Calculated properties

Si at the Σ11 (113) symmetric tilt grain boundary about [11̄0] in bcc Mo, Mo-site substitution, d = 2.0 Å from the GB plane, GB area per solute 0.99 nm² by r²SCAN (remark: this method missed its lab check) => impurity segregation energy with respect to the substitutional position in bulk Mo (negative = attractive) -0.34 eV